Computed values

Within PET-MAD-S 1.6 (machine-learned potential), Sc2TaVO8 (I-4) (+1.5% biaxial strain in the (001) plane) is found to have a volume of 11 Å³ per atom.
CsCrP$_{2}$Se$_{7}$ (C2) ([100] axis strained uniaxially by +1%) was studied in DFT-PBE, where its volume equals 32 Å³ per atom.